Calculated properties

Ta5W4B2 in No. 127 by r2SCAN → bulk modulus 267 GPa
Ca2MgTe3 in R-3m by ensemble Monte Carlo (on r2SCAN's valleys corrected by HSE06) → electron mobility along the field by Monte Carlo 120 cm²/(V s), mean energy of electrons at 100 kV/cm 0.174 eV, mean velocity of electrons over their first 50 nm at 100 kV/cm 0.96 10⁷ cm/s, drift velocity of electrons at 100 kV/cm 1.02 10⁷ cm/s
HOF in No. 19 by r2SCAN+rVV10 → density 2.23 g/cm³, energy above competing phases 666 meV/atom, cohesive energy 2.47 eV/atom
Cu3GeO4 in C2/m by r2SCAN → shear modulus 49 GPa, Young's modulus 131 GPa
YZn3 (211) in No. 62 by r2SCAN → surface energy 1.3 J/m²
PrIr2Si2 in No. 62 by r2SCAN (remark: 4f moments left out) → magnetic moment 0.0 μB per atom
AuAlO2 in R-3m by r2SCAN → mean linear thermal expansion at 300 K in the full quasi-harmonic approximation by r2SCAN 7.4 10⁻⁶/K, share of the positive part of the expansion at 300 K that modes with a negative Grüneisen parameter cancel, by r2SCAN 0.00 %, ratio of the lattice thermal conductivity to the linear expansion at 300 K in r2SCAN 5.38 MW/m
Li3BaYMg2Sb4 (0001) in No. 156 by r2SCAN → surface energy 0.4 J/m²